Simulation summary

orthorhombic Fe6Pd5Pt (No. 71)
functional: r2SCAN
modulus of rigidity (G): 75.9 GPa
Young's modulus E: 200 GPa
lateral contraction ratio ν: 0.32
density ρ: 10.7 g/cm³
modulus of hydrostatic compression: 185 GPa
Ranganathan–Ostoja-Starzewski anisotropy index: 0.93

TaPd6Cu (P4/mmm)
functional: r2SCAN
modulus of rigidity (G): 69.9 GPa
Young's modulus E: 188 GPa
lateral contraction ratio ν: 0.34
density ρ: 12.5 g/cm³
modulus of hydrostatic compression: 197 GPa
Ranganathan–Ostoja-Starzewski anisotropy index: 1.5

Ca4ZrTa3N8 (R-3m)
functional: r2SCAN
modulus of rigidity (G): 153 GPa
Young's modulus E: 366 GPa
lateral contraction ratio ν: 0.20
density ρ: 7.65 g/cm³
modulus of hydrostatic compression: 204 GPa
Ranganathan–Ostoja-Starzewski anisotropy index: 0.07

LaInTe2 (R-3m)
functional: r²SCAN+rVV10
modulus of rigidity (G): 18.0 GPa
Young's modulus E: 45.1 GPa
lateral contraction ratio ν: 0.25
density ρ: 5.79 g/cm³
modulus of hydrostatic compression: 30.4 GPa
Ranganathan–Ostoja-Starzewski anisotropy index: 1.9

trigonal K2LiCoH6 (No. 164)
functional: r2SCAN
modulus of rigidity (G): 13.3 GPa
Young's modulus E: 32.6 GPa
lateral contraction ratio ν: 0.23
density ρ: 1.97 g/cm³
modulus of hydrostatic compression: 19.9 GPa
Ranganathan–Ostoja-Starzewski anisotropy index: 3.0

Ba3SrTe2O9 (P-3m1)
functional: r2SCAN
modulus of rigidity (G): 54.8 GPa
Young's modulus E: 140 GPa
lateral contraction ratio ν: 0.28
density ρ: 6.19 g/cm³
modulus of hydrostatic compression: 103 GPa
Ranganathan–Ostoja-Starzewski anisotropy index: 0.63

tetragonal LaRuAl4Si2 (No. 123)
functional: r2SCAN
modulus of rigidity (G): 58.5 GPa
Young's modulus E: 148 GPa
lateral contraction ratio ν: 0.26
density ρ: 4.60 g/cm³
modulus of hydrostatic compression: 104 GPa
Ranganathan–Ostoja-Starzewski anisotropy index: 0.03

triclinic TaSbF10 (No. 2)
functional: r²SCAN+rVV10
modulus of rigidity (G): 12.4 GPa
Young's modulus E: 29.8 GPa
lateral contraction ratio ν: 0.20
density ρ: 4.79 g/cm³
modulus of hydrostatic compression: 15.7 GPa
Ranganathan–Ostoja-Starzewski anisotropy index: 0.54

rhombohedral Sr9Ni7O21 (No. 167)
functional: r²SCAN+U
modulus of rigidity (G): 61.3 GPa
Young's modulus E: 157 GPa
lateral contraction ratio ν: 0.28
density ρ: 5.49 g/cm³
modulus of hydrostatic compression: 115 GPa
Ranganathan–Ostoja-Starzewski anisotropy index: 0.26

tetragonal TaPd8 (No. 139)
functional: r2SCAN
modulus of rigidity (G): 67.4 GPa
Young's modulus E: 182 GPa
lateral contraction ratio ν: 0.35
density ρ: 12.7 g/cm³
modulus of hydrostatic compression: 199 GPa
Ranganathan–Ostoja-Starzewski anisotropy index: 1.2

orthorhombic ZrPd4Pt3 (No. 71)
functional: r2SCAN
modulus of rigidity (G): 77.0 GPa
Young's modulus E: 205 GPa
lateral contraction ratio ν: 0.33
density ρ: 14.6 g/cm³
modulus of hydrostatic compression: 206 GPa
Ranganathan–Ostoja-Starzewski anisotropy index: 0.58

C12H36Cl3CrO6S6 (R-3)
functional: r²SCAN+rVV10
modulus of rigidity (G): 6.5 GPa
Young's modulus E: 16.8 GPa
lateral contraction ratio ν: 0.31
density ρ: 1.59 g/cm³
modulus of hydrostatic compression: 13.0 GPa
Ranganathan–Ostoja-Starzewski anisotropy index: 1.7

tetragonal Ca2Pt4CuAl3 (No. 115)
functional: r2SCAN
modulus of rigidity (G): 37.2 GPa
Young's modulus E: 101 GPa
lateral contraction ratio ν: 0.36
density ρ: 9.19 g/cm³
modulus of hydrostatic compression: 119 GPa
Ranganathan–Ostoja-Starzewski anisotropy index: 0.30

BaHfWN4 (P21/m)
functional: r2SCAN
modulus of rigidity (G): 21.2 GPa
Young's modulus E: 58.4 GPa
lateral contraction ratio ν: 0.37
density ρ: 7.81 g/cm³
modulus of hydrostatic compression: 73.2 GPa
Ranganathan–Ostoja-Starzewski anisotropy index: 19

tetragonal Ca2TiIr4Ge3 (No. 115)
functional: r2SCAN
modulus of rigidity (G): 55.2 GPa
Young's modulus E: 147 GPa
lateral contraction ratio ν: 0.33
density ρ: 10.2 g/cm³
modulus of hydrostatic compression: 146 GPa
Ranganathan–Ostoja-Starzewski anisotropy index: 0.25

hexagonal Y6FeIn2 (No. 189)
functional: r2SCAN
modulus of rigidity (G): 29.1 GPa
Young's modulus E: 74.0 GPa
lateral contraction ratio ν: 0.27
density ρ: 5.38 g/cm³
modulus of hydrostatic compression: 54.2 GPa
Ranganathan–Ostoja-Starzewski anisotropy index: 0.33

tetragonal Fe4Ir2AlSi (No. 115)
functional: r2SCAN
modulus of rigidity (G): 66.5 GPa
Young's modulus E: 180 GPa
lateral contraction ratio ν: 0.35
density ρ: 11 g/cm³
modulus of hydrostatic compression: 207 GPa
Ranganathan–Ostoja-Starzewski anisotropy index: 4.6

Nd4Al2O9 (P21/c)
functional: r2SCAN
modulus of rigidity (G): 62.0 GPa
Young's modulus E: 160 GPa
lateral contraction ratio ν: 0.29
density ρ: 5.68 g/cm³
modulus of hydrostatic compression: 128 GPa
Ranganathan–Ostoja-Starzewski anisotropy index: 0.07

CsAu(IO3)4 (C2)
functional: r2SCAN
modulus of rigidity (G): 12.5 GPa
Young's modulus E: 30.6 GPa
lateral contraction ratio ν: 0.23
density ρ: 5.40 g/cm³
modulus of hydrostatic compression: 17.8 GPa
Ranganathan–Ostoja-Starzewski anisotropy index: 1.3

Sr3Zn3Al2 (Cmcm)
functional: r2SCAN
modulus of rigidity (G): 23.1 GPa
Young's modulus E: 57.1 GPa
lateral contraction ratio ν: 0.24
density ρ: 4.10 g/cm³
modulus of hydrostatic compression: 35.8 GPa
Ranganathan–Ostoja-Starzewski anisotropy index: 0.21

Y3MgN (Pm-3m)
functional: r2SCAN
modulus of rigidity (G): 53.6 GPa
Young's modulus E: 130 GPa
lateral contraction ratio ν: 0.21
density ρ: 4.36 g/cm³
modulus of hydrostatic compression: 75.6 GPa
Ranganathan–Ostoja-Starzewski anisotropy index: 0.08

rhombohedral ZrTa2Mn9 (No. 166)
functional: r2SCAN
modulus of rigidity (G): 86.4 GPa
Young's modulus E: 196 GPa
lateral contraction ratio ν: 0.13
density ρ: 8.95 g/cm³
modulus of hydrostatic compression: 89.2 GPa
Ranganathan–Ostoja-Starzewski anisotropy index: 0.04

LaMgPt4 (F-43m)
functional: r2SCAN
modulus of rigidity (G): 56.0 GPa
Young's modulus E: 151 GPa
lateral contraction ratio ν: 0.35
density ρ: 14 g/cm³
modulus of hydrostatic compression: 163 GPa
Ranganathan–Ostoja-Starzewski anisotropy index: 0.10

monoclinic La3Zn4Ge2 (No. 12)
functional: r2SCAN
modulus of rigidity (G): 40.4 GPa
Young's modulus E: 101 GPa
lateral contraction ratio ν: 0.25
density ρ: 6.54 g/cm³
modulus of hydrostatic compression: 67.0 GPa
Ranganathan–Ostoja-Starzewski anisotropy index: 0.90

forsterite (Mg2SiO4) (Pnma)
functional: r2SCAN
modulus of rigidity (G): 83.8 GPa
Young's modulus E: 208 GPa
lateral contraction ratio ν: 0.24
density ρ: 3.23 g/cm³
modulus of hydrostatic compression: 130 GPa
Ranganathan–Ostoja-Starzewski anisotropy index: 0.21
observed: shear modulus = 81.1 GPa (forsterite (olivine), single crystal, 298 K, isotropic average), Young's modulus = 201.39 GPa (forsterite), Poisson's ratio = 0.24 (olivine, single crystal, 298 K, Hill average of single-crystal constants, resonance), density = 3.2 g/cm³ (forsterite, specific gravity), bulk modulus = 128 GPa (forsterite, ultrasonic)

orthorhombic Cs2NaAlSb2 (No. 72)
functional: r²SCAN+rVV10
modulus of rigidity (G): 9.5 GPa
Young's modulus E: 24.5 GPa
lateral contraction ratio ν: 0.29
density ρ: 4.25 g/cm³
modulus of hydrostatic compression: 19.3 GPa
Ranganathan–Ostoja-Starzewski anisotropy index: 1.8

trigonal Fe7Ni2 (No. 164)
functional: r2SCAN
modulus of rigidity (G): 88.6 GPa
Young's modulus E: 229 GPa
lateral contraction ratio ν: 0.29
density ρ: 8.08 g/cm³
modulus of hydrostatic compression: 186 GPa
Ranganathan–Ostoja-Starzewski anisotropy index: 0.68

orthorhombic SrSn2Te3 (No. 71)
functional: r²SCAN+rVV10
modulus of rigidity (G): 21.2 GPa
Young's modulus E: 54.5 GPa
lateral contraction ratio ν: 0.28
density ρ: 5.80 g/cm³
modulus of hydrostatic compression: 42.1 GPa
Ranganathan–Ostoja-Starzewski anisotropy index: 5.2

triclinic AlC3NH8Cl2 (No. 2)
functional: r²SCAN+rVV10
modulus of rigidity (G): 5.8 GPa
Young's modulus E: 14.9 GPa
lateral contraction ratio ν: 0.28
density ρ: 1.56 g/cm³
modulus of hydrostatic compression: 11.1 GPa
Ranganathan–Ostoja-Starzewski anisotropy index: 0.70

orthorhombic BaSr2Al2 (No. 36)
functional: r²SCAN+rVV10
modulus of rigidity (G): 10.3 GPa
Young's modulus E: 26.2 GPa
lateral contraction ratio ν: 0.28
density ρ: 3.03 g/cm³
modulus of hydrostatic compression: 18.9 GPa
Ranganathan–Ostoja-Starzewski anisotropy index: 1.0

Fe2Zn (Cmcm)
functional: r2SCAN
modulus of rigidity (G): 60.8 GPa
Young's modulus E: 161 GPa
lateral contraction ratio ν: 0.32
density ρ: 8.07 g/cm³
modulus of hydrostatic compression: 148 GPa
Ranganathan–Ostoja-Starzewski anisotropy index: 5.3

pyrochlore lutetium titanate
functional: r2SCAN
modulus of rigidity (G): 112 GPa
Young's modulus E: 284 GPa
lateral contraction ratio ν: 0.27
density ρ: 7.41 g/cm³
modulus of hydrostatic compression: 211 GPa
Ranganathan–Ostoja-Starzewski anisotropy index: 0.06
observed: density = 7290 kg/m³, or 7.29 g/cm³